{"compound": "SiGeO4", "space_group": "Cmmm", "method": "rigid-ion Morse (force field)", "remark": "without LO-TO splitting", "ω_max(Γ) [cm⁻¹]": 1003}
{"compound": "Ir6GeSi2", "space_group": "P-62m", "method": "MACE-MPA-0 (machine-learned potential)", "remark": "without LO-TO splitting", "ω_max(Γ) [cm⁻¹]": 425}